First-principles data

- the reaction HCHO* → HCO* + H* on Rh(111) precovered with 3.0 CH2CHCH2 per nm², 1.01 nm² cell: rev-vdW-DF2 C-H distance in the transition state (breaking bond) 1.42 Å, magnitude of the transition state's imaginary frequency (rigid slab) 490 cm-1, net Bader charge on the adsorbate in the transition state -0.48 e, zero-point correction to the forward barrier -0.14 eV
- the reaction CHCCHCHCCH2C* + O* → CCH2CCHCHCC* + OH* on Ir(100): rev-vdW-DF2 C-H distance in the transition state (breaking bond) 1.39 Å, H-O distance in the transition state (forming bond) 1.26 Å, magnitude of the transition state's imaginary frequency (rigid slab) 1501 cm-1, net Bader charge on the adsorbate in the transition state -1.35 e, zero-point correction to the forward barrier -0.14 eV
- decomposition of chemisorbed or physisorbed CHCCHCC to surface-bound CHCCCC and H on Al/Ru-terminated RuAl(110): rev-vdW-DF2 C-H distance in the transition state (breaking bond) 1.68 Å, magnitude of the transition state's imaginary frequency (rigid slab) 1015 cm-1, net Bader charge on the adsorbate in the transition state -2.33 e, zero-point correction to the forward barrier -0.19 eV
- the reaction CH3NHCH2* → CH3NHCH* + H* on Co/Si-terminated CoSi2(110): rev-vdW-DF2 (remark: the barrier may be too low, as DFT didn't follow the whole path) C-H distance in the transition state (breaking bond) 1.68 Å, magnitude of the transition state's imaginary frequency (rigid slab) 766 cm-1, net Bader charge on the adsorbate in the transition state -1.06 e, zero-point correction to the forward barrier -0.18 eV
- the reaction chd* → cyclo[CH2CHCHCHCHCH]* + H* on Ru(0001) precovered with 1.9 chd per nm², 1.59 nm² cell, chd: 1,3-cyclohexadiene: rev-vdW-DF2 C-H distance in the transition state (breaking bond) 1.36 Å, magnitude of the transition state's imaginary frequency (rigid slab) 463 cm-1, net Bader charge on the adsorbate in the transition state -0.46 e, zero-point correction to the forward barrier -0.12 eV
- dissociation of adsorbed CH$_3$OH into adsorbed CH$_2$OH and H on Cl-precovered Mo(321) (7.2 Cl atoms per nm²), 1.11 nm² cell: rev-vdW-DF2 C-H distance in the transition state (breaking bond) 1.53 Å, magnitude of the transition state's imaginary frequency (rigid slab) 935 cm-1, net Bader charge on the adsorbate in the transition state -0.23 e, zero-point correction to the forward barrier -0.15 eV